- an isolated pair of neutral Be and Tl atoms, lowest electronic state found, the interaction energy over the bare nuclei's repulsion: scalar-relativistic r2SCAN (remark: not checked against measurements; lacks spin-orbit coupling, which matters here) Coulomb screening factor for atoms 1.3 Å apart 0.00403, Coulomb screening factor for atoms 1.4 Å apart 0.00289, Coulomb screening factor for atoms 1.5 Å apart 0.00204, Coulomb screening factor for atoms 1.6 Å apart 0.00140, Coulomb screening factor for atoms 1.8 Å apart 0.000602, Coulomb screening factor for atoms 2 Å apart 8.87e-05
- two-atom system of uncharged Cl and Zr in free space, lowest electronic state found, unrestricted calculation: scalar-relativistic r2SCAN difference between the numbers of majority- and minority-spin electrons at 0.25 Å 1, difference between the numbers of majority- and minority-spin electrons at 0.3 Å 3, difference between the numbers of majority- and minority-spin electrons at 0.35 Å 1, difference between the numbers of majority- and minority-spin electrons at 0.4 Å 1, difference between the numbers of majority- and minority-spin electrons at 0.45 Å 1, difference between the numbers of majority- and minority-spin electrons at 0.5 Å 1
- wurtzite AlN alloyed with Mg and Ta at 16.7% and 8.33% of the cation sites, respectively, (0001) growth plane, -3% biaxial strain, disorder represented by a single quasi-random Al36Mg8Ta4N48 supercell: DFT (PBEsol) (remark: the same calculation in r2SCAN+rVV10 missed its lab check) ordinary component of the high-frequency dielectric tensor, E ⊥ c 4.96, out-of-plane optical dielectric constant (parallel to c) 5.27
- subsurface O interstitial at the Si-terminated C54 TiSi2(111) surface, axes a < b < c, 1.5 O atoms/nm², most stable site 2.15 to 4.3 Å deep: rev-vdW-DF2 (remark: the clean surface is partly reconstructed) O height above the topmost atoms of the clean surface -3.36 Å, distance between O and the closest Si atom 1.80 Å, distance between O and the closest Ti atom 2.02 Å, Bader charge of the oxygen atom -1.59 e
- Zr at the coincidence heterointerface formed by Ta-terminated trigonal Ta2N(0001) and Cu(111), solute coverage 1 atom per 0.72 nm², 13:9 coincidence cell, 13.9° rotation, Ta2N strained -1.2% and -1.2%: DFT (PBEsol) (remark: the same calculation in r2SCAN missed its lab check; an idealized interface, with no sites tried inside the Ta2N; the conductor would break within itself first) solute-induced change in the work of separation per solute atom in the Rice-Wang model, solute on the Ta2N side after fracture (negative = embrittling) 0.25 eV
- dissociative ionization of gaseous AlHCl into AlCl + H⁺ + 2 e⁻ by electron impact: CCSD(T)//ωB97X-D3(BJ) (remark: not checked against measurements) 0 K thermochemical limit for the reaction 15.08 eV
- tungsten disilicide (#139), randomly located nitrogen interstitial defects (N_i), 5.8 for every 100 atomic sites of the perfect crystal: DFT (PBEsol) typical nearest-neighbour N–N separation 3.70 Å, typical nearest-neighbor distance from N to W 2.05 Å, typical nearest-neighbor distance from N to Si 1.77 Å, typical nearest-neighbour W–W separation 3.14 Å, typical nearest-neighbor distance from W to Si 2.55 Å, typical nearest-neighbour Si–Si separation 2.58 Å
- the reaction CH3CCH* → CH3CC* + H* on Al/Rh-terminated RhAl(110): r2SCAN+rVV10//rev-vdW-DF2 (remark: the same calculation in rev-vdW-DF2 missed its lab check) ETS − EIS, with the adsorbed reactant as initial state 1.42 eV, transition-state energy referenced to the vapour-phase reactant -1.17 eV